[optB88-vdW//rev-vdW-DF2] an adlayer of NH on Al-terminated θ-CuAl2(001), 1.46 nm² cell (remark: not checked against measurements; lies above a mixture of thinner and denser layers in rev-vdW-DF2): ΔE_f per adsorbate at 6.2 nm^-2 vs. NH3(g) and H2(g), mean = -1.52 eV, ΔE_f per adsorbate at 8.2 nm^-2 vs. NH3(g) and H2(g), mean = -1.31 eV
[ωB97M-V//ωB97X-D3(BJ)] removal of one neutral CF3 fragment from the free Ti(CF3)Cl3⁻ ion to leave TiCl3⁻ (remark: not checked against measurements): reaction energy for dissociation at 0 K = 3.01 eV
[rev-vdW-DF2] 5-layer stack of BN in Ab Bc Ca Ab Bc stacking, stacking notation starts at the bottom, capitals mark anions (remark: not checked against measurements): separation of the closest atomic planes of layers 1 and 2 (numbered bottom to top) = 3.272 Å, separation of the closest atomic planes of layers 2 and 3 (numbered bottom to top) = 3.261 Å, separation of the closest atomic planes of layers 3 and 4 (numbered bottom to top) = 3.261 Å, separation of the closest atomic planes of layers 4 and 5 (numbered bottom to top) = 3.272 Å
[RPBE//PBE0-D3(BJ)] gas-phase reaction SiH3Cl → SiH2 + HCl (remark: not checked against measurements): Δ_rH(298 K) = 292.8 kJ/mol
[harmonic transition-state theory on optB88-vdW//rev-vdW-DF2] NO* + * → N* + O* on Co(0001), with * a surface site (remark: the same calculation in rev-vdW-DF2 missed its lab check on barriers): 200 °C forward rate constant, log10(k/s⁻¹) = 3.1, 300 °C forward rate constant, log10(k/s⁻¹) = 4.8, 400 °C forward rate constant, log10(k/s⁻¹) = 6.0, log10 of the reverse rate constant in s⁻¹ at 300 °C, per site at unit coverages = -9.2
[LAK on r2SCAN geometries] InGaZnO4 in a low-density amorphous state at 5.24 g/cm³, O atom (bonded to 1 In, 1 Ga and 1 Zn; 2.11 Å from the defect) at an O vacancy (charge +2; the missing O was bonded to 2 In, 1 Ga and 1 Zn; nearest metals Zn at 1.9 Å, Ga at 2.0 Å, In at 2.3 Å, In at 3.1 Å and In at 3.6 Å) (remark: such values missed their lab check; a learned potential made the glass; includes a lasting rearrangement of the glass): C_Q(¹⁷O) = 4.28 MHz
[rev-vdW-DF2] pristine Ru(0001), band of the antisymmetric N-H stretch of NH2 bonded to N and Ru (one mode per cell) at the reacting site after the step N2H4 → NHNH2* + H* (N2H4 dissociates at a bond to H), simulation cell of 1.0 nm² (remark: such values missed their lab check in r2SCAN+rVV10; the product may have lower forms): harmonic frequency = 3329 cm^-1
[r2SCAN+rVV10] zero-bias MIM junction of FE HfO2(111) (Pca2_1) with Ru(0001) on both sides, 6 cation planes thick, hcp Ru strained to fit the film, abrupt single-domain model, polarization counted from cubic fluorite, polarized from bottom to top, with one O vacancy just above cation plane 1 from the bottom (by its place in the cubic fluorite), on a site that is fourfold in the bulk, one per 45 Å², neutral cell, planes counted from the interface that the polarization points away from (remark: not checked against measurements): LDOS at E_F (cation plane 1) = 0.13 per eV per cation, LDOS at E_F (cation plane 2) = 0.0063 per eV per cation, LDOS at E_F (cation plane 3) = 0.00040 per eV per cation, LDOS at E_F (cation plane 4) = 0.00036 per eV per cation, LDOS at E_F (cation plane 5) = 0.0069 per eV per cation, LDOS at E_F (cation plane 6) = 0.14 per eV per cation
[r2SCAN+rVV10//rev-vdW-DF2] conversion of surface-bound cyclo[C(CHCH)CHCHCHCH] to cyclo[C(CHCH)CCHCHCH] by O adatoms, with OH* as co-product, on Rh(211) (remark: not checked against measurements; the slab's lower magnetic state isn't used): reaction energy for separately adsorbed reactants and products = -0.39 eV
[ωB97M-V//ωB97X-D3(BJ)] gaseous FeCl2(CO)3⁻, doublet, anion of: tricarbonyldichloroiron: relative electronic energy of the quartet state (doublet = 0) = 0.33 eV
[HSE06 ΔSCF on r2SCAN+rVV10 geometries] bare β-Si3N4(0001), C atom (bonded to 3 H and Si; one of 3 alike) of intact adsorbed SiMe3Cl, coverage 0.67 per nm² (remark: its lab check passed, but had no case like this; the surface is metastable, as it has a lower form; at best metastable, as a reacted form is lower): C 1s XPS binding energy referred to the vacuum level of the surface before adsorption and calibrated to a single measured peak = 290.62 eV
[ωB97M(2)//PBE0-D3(BJ)] gas-phase reaction ZrEt(OMe)3 → ZrH(OMe)3 + C2H4 (remark: not checked against measurements): ΔH_rxn at 298 K = 116.0 kJ/mol